Task: estimate the PBE0-D3(BJ)/SMD//B3LYP-D4 result for the aqueous cleavage of the Si-O bond of SiF3-OSi(OH)2F (a cluster model of SiO2) by water (3 further explicit waters, in pure water, associative path) (remark: this method missed its lab check; the change with temperature is unreliable).
Answer: log10 of the Eyring rate per bond in s⁻¹ (80 °C, in pure water) 8.1 and log10 of the Eyring rate per bond in s⁻¹ (160 °C, in pure water) 7.3

Q: What does r2SCAN+rVV10 give for the reaction Ru(dmbd)(CO)3 → C9H9O3Ru* + H* (by C-H scission; Ru(dmbd)(CO)3 = tricarbonyl(2,3-dimethylbutadiene)ruthenium) on amorphous WO3 with 4.1 OH per nm² (a model of tungsten's native oxide) (1.46 nm² cell) (remark: one patch of a glass that a learned potential made)?
A: The H-O distance at the transition state (a bond that the reaction forms) is 1.27 Å, the C-W distance at the transition state (a bond that the reaction forms) is 2.19 Å, the C-H distance at the transition state (a bond that the reaction breaks) is 1.37 Å and the lower bound on the transition state's imaginary frequency is 1208 cm-1.

Q: What does LDA give for a (001) superlattice of rutile TiO2 and SiO2 (2 and 1 cation planes in turn, stress-free, space group P21/c, the ideal rutile cell's axes a ≤ b) (remark: the same calculation in r2SCAN+rVV10 missed its lab check; undoped rutile TiO2 comes out much too soft)?
A: The soft-mode frequency along a is 171 cm-1, the soft-mode frequency along b is 171 cm-1, the soft-mode frequency along c is 272 cm-1, the soft-mode share of the ionic permittivity along a is 0.42, the soft-mode share of the ionic permittivity along b is 0.40 and the soft-mode share of the ionic permittivity along c is 0.94.

Q: What does rev-vdW-DF2 give for a single Mg_Si defect 1.4 Å beneath the Si-terminated NiSi2(111) surface (remark: this method missed its lab check on pure metals)?
A: The substitution energy (Mg taken from solid Mg, Si returned to solid Si) is 0.22 eV and the segregation energy (from the like site 4.6 Å deep, negative if this site is favored) is 0.60 eV.

Q: What does LAK on r2SCAN geometries give for an In atom (bonded to 6 O; 2.89 Å from the defect) at interstitial H (charge -1; as a hydroxyl; nearest metals Zn at 2.5 Å, Zn at 2.6 Å, Zn at 2.6 Å, In at 2.9 Å and In at 2.9 Å) in amorphous In-Ga-Zn oxide (In:Ga:Zn = 5:1:3) (remark: such values missed their lab check, which had only other elements; a learned potential made the glass; metals trap two of the electrons, and in HSE06 such forms are almost never as stable as charge +1; includes a lasting rearrangement of the glass)?
A: The quadrupole coupling C_Q of ¹¹⁵In is 136 MHz.

Q: What does HSE06 give for the (Mg_Si–V_O) defect complex in α-quartz O2Si (charge +1, spin 1/2, about C1 symmetry, nucleus: O with 1 Si at 1.57 Å and 1 Mg at 1.80 Å, 2.82 Å from the atom with the most spin) (remark: HSE06, which gave the structure, may spread the hole too far)?
A: The principal ¹⁷O hyperfine value (smallest in size) is -3.72 MHz, the principal ¹⁷O hyperfine value (middle in size) is -3.87 MHz, the principal ¹⁷O hyperfine value (largest in size) is -29.5 MHz and the core-polarization part of the isotropic ¹⁷O hyperfine coupling is 7.01 MHz.

Task: estimate the PBE0-D3(BJ) result for the gas-phase reaction ZrCl3(NHMe) → ZrHCl3 + HN=CH2 (remark: not checked against measurements).
Answer: reaction enthalpy at 298 K 251.6 kJ/mol and reaction entropy at 298 K and 1 bar 150 J/(mol K)

Q: What does transition-state theory on rev-vdW-DF2//r2SCAN+rVV10 give for tetrakis(dimethylamido)hafnium adsorbed on a full inhibitor layer of aniline (bound by aniline + OH* → C6H6N* + H2O; 2.3 per nm²) on hydroxylated monoclinic ZrO2(-111), with 4.5 bridging OH per nm² (1.33 nm² cell) (remark: not checked against measurements; it binds more strongly between the inhibitors; rates may be too high at low temperature; with estimated vibrations)?
A: The Arrhenius activation energy of molecular desorption (250 °C) is 0.72 eV, the log10 of the rate constant of molecular desorption in s⁻¹ (150 °C) is 10.5 and the log10 of the rate constant of molecular desorption in s⁻¹ (250 °C) is 12.2.

Task: estimate the DD-PBE0 on HSE06 geometries result for the (As_Si–N_i) defect complex in Si (charge +1, spin 1/2, about C1 symmetry, nucleus: Si with 4 Si at 2.33 to 2.36 Å, 3.72 Å from the atom with the most spin, the lower in isotropic coupling's size of 2 such) (remark: this charge is never the stable one; the isotropic part lacks core polarization).
Answer: isotropic ²⁹Si hyperfine coupling a -21.0 MHz and axial ²⁹Si hyperfine coupling b (A∥ = a + 2b) -3.31 MHz

Task: estimate the r2SCAN+rVV10 result for the initially bare (10-10) surface of wurtzite ZnO, with 4.5 nm⁻² O each replaced by 2 Br (1.34 nm² slab cell) (remark: a rebuilt layer, which a real surface needn't reach).
Answer: mean Bader charge (added Br bonded to 2 Zn) -0.53 e and mean Br-Zn bond length (added Br bonded to 2 Zn) 2.430 Å

Q: What does ωB97M-V/SMD//B3LYP-D4 give for Ga–N bond cleavage in Ga(OH)2(H2O)-NHGa(OH)2(H2O) (a cluster model of GaN) by HF2⁻ in aqueous solution (3 additional explicit waters, etchant concentration 1 mol/L, via initial coordination of the entering group to the metal) (remark: this method missed its lab check; includes the metal's uptake of water; the metal may hold too few waters; forms with a further bridge, which can be much lower, were left out)?
A: The Gibbs energy of the reactant complex relative to the separated reactants (25 °C) is -5.1 kJ/mol, the Gibbs energy of the first transition state relative to the separated reactants (Ga-F forms, 25 °C) is 12.2 kJ/mol, the Gibbs energy of the first intermediate relative to the separated reactants (with the bond whole and a new group other than water on the metal, 25 °C) is -15.3 kJ/mol, the Gibbs energy of the second transition state relative to the separated reactants (Ga-F forms and 2 H transfers, 25 °C) is -5.8 kJ/mol, the Gibbs energy of the second intermediate relative to the separated reactants (with the bond whole and a new group other than water on the metal, 25 °C) is -42.5 kJ/mol and the Gibbs energy of the third transition state relative to the separated reactants (Ga-N breaks, 25 °C) is 20.2 kJ/mol.

Q: What does harmonic transition-state theory on RPBE//rev-vdW-DF2 give for BN* → B* + N* on Si-terminated TaSi2(10-12)?
A: The log10 of the forward rate constant in s⁻¹ (200 °C) is 3.8, the log10 of the forward rate constant in s⁻¹ (300 °C) is 5.4 and the log10 of the forward rate constant in s⁻¹ (400 °C) is 6.5.

Q: What does HSE06 give for an O vacancy next to 2 substitutional N on 2 neighboring O sites, near the interface of amorphous HfO2 on amorphous InGaZn4O7 (distance from interface 1 into the amorphous HfO2: 0.2 Å) (remark: one site in one model; the defect moves or rebonds away from this site)?
A: The net spin moment (charge state +4) is 0.00 μB.

Q: What does r2SCAN ΔSCF on r2SCAN+rVV10 geometries give for a Cl atom (in Cl2Sn; bonded to Sn) of reacted SnCl4 (split into Cl2Sn (on Ru) and 2 × Cl (on Al and Ru)) on bare (110) face of RuAl (adsorption density 1.00 nm⁻²) (remark: not checked against measurements; other products may be lower)?
A: The initial-state part of the Cl 2p3/2 shift (relative to Cl bonded to Sn in gaseous SnCl4, after adding the adsorbate-free surface's work function) is -1.17 eV.

Q: What does r2SCAN give for F on O's site in cubic Sc2O3 (Ia-3) (in its lowest form at each charge) (remark: not checked against measurements)?
A: The relaxation volume (charge -1, Fermi level at the valence band top) is 6.8 Å³, the relaxation volume (charge -1, Fermi level at the conduction band bottom) is 5.5 Å³, the slope of the formation energy with tensile biaxial strain in the (001) plane (charge -1, Fermi level at the valence band top, minimum over orientations) is -95 meV/%, the slope of the formation energy with tensile biaxial strain in the (001) plane (charge -1, Fermi level at the valence band top, maximum over orientations) is -78 meV/%, the slope of the formation energy with tensile strain under uniaxial stress along [110] (charge -1, Fermi level at the valence band top, minimum over orientations) is -52 meV/% and the slope of the formation energy with tensile strain under uniaxial stress along [110] (charge -1, Fermi level at the valence band top, maximum over orientations) is -11 meV/%.

Task: estimate the r2SCAN on HSE06 geometries result for Na on Ga's site in wurtzite GaN (P63mc) (charge -1, spin 1/2, about Cs symmetry, nucleus: Na with 4 N at 2.19 to 2.26 Å, part of the defect, 2.26 Å from the atom with the most spin).
Answer: quadrupole coupling eQVzz/h of ²³Na 5.43 MHz and net spin on the atom (in its Voronoi cell) 0.021 electrons

Q: What does r2SCAN-D4/SMD//B3LYP-D4 with no outer waters give for the aqueous equilibrium [Hf(OH)4(H2O)2] + C3H6O3 ⇌ [Hf(C3H4O3)(OH)2(H2O)3] + H2O (ligand, in any protonation state: L-lactate) (remark: not checked against measurements, and ωB97M-V/SMD's mean absolute error on binding constants is 8.1 log units)?
A: The log10 of the equilibrium constant at 25 °C is 4.9.

Task: estimate the binary-encounter-Bethe (BEB) theory on Hartree-Fock orbitals with an ωB97M-V threshold result for gaseous GaF(OH)2 (name: fluorodihydroxogallium) (remark: not checked against measurements).
Answer: total electron-impact ionization cross section at 200 eV 6.22 Å², total electron-impact ionization cross section at 500 eV 4.18 Å² and total electron-impact ionization cross section at 1000 eV 2.71 Å²

Task: estimate the BEEF-vdW on rescaled rev-vdW-DF2 geometries result for interstitial N in the Cu(111) subsurface (2.0 N atoms/nm², lowest-energy site within 2.15 Å below the surface) (remark: the same calculation in rev-vdW-DF2 missed its lab check on pure metals).
Answer: absorption energy (N taken from gaseous NH3 minus 3/2 H2, negative if exothermic) 2.70 eV and energy relative to N on the surface 0.31 eV

Q: What does r2SCAN+rVV10 give for the reaction Ta-O + H2 → Ta-H + H-O of one molecule with one Ta-O bond in vitreous Ta2O5 (precursor complex for attack at the Ta of one TaO6 unit, on a typical 2.05 Å bond whose leaving O is shared by 3 Ta at 108° and 124° to it) (remark: a learned potential made the glass)?
A: The Bader charge of the attacked Ta is 2.92 e, the Bader charge of the leaving O is -1.26 e, the Bader charge of the molecule's attacking H is -0.02 e and the Bader charge of the transferred H is 0.02 e.

Q: What does ωB97M-V/C-PCM//B3LYP-D4 give for the aqueous cleavage of the Si-H bond of SiH2(SiH3)-H (a cluster model of silicon) by water (3 further explicit waters, in pure water, an alternative to the lowest path found, associative path) (remark: this method missed its lab check)?
A: The Gibbs energy barrier at 25 °C (largest rise from the reactants or any minimum reached first) is 141.4 kJ/mol.

Q: What does DD-RSH-CAM give for the point defect Mo_i in AsIn4P3 (P-43m, #215) (ordered alloy) (remark: a lower state may be missing; less sure for a partly filled d or f shell; this method missed its lab check)?
A: The transition level above valence band (+3/+2) is 0.40 eV and the transition level below conduction band (+3/+2) is 0.78 eV.

Task: estimate the ωB97M-V//ωB97X-D3(BJ) result for the gas-phase dissociative electron attachment e⁻ + SnMe3(NEt2) → SnMe2(NEt2)⁻ + CH3 (remark: not checked against measurements).
Answer: thermochemical threshold energy at 0 K 1.16 eV

Task: estimate the r2SCAN+rVV10//rev-vdW-DF2 result for the reaction O2* → 2 O* on Ru(0001) precovered with 1.3 dmbd per nm² (1.59 nm² cell, dmbd: 2,3-dimethylbutadiene) (remark: the same calculation in rev-vdW-DF2 missed its lab check on clean surfaces' barriers; an adsorbed state may be short-lived).
Answer: activation barrier from the adsorbed reactant 0.07 eV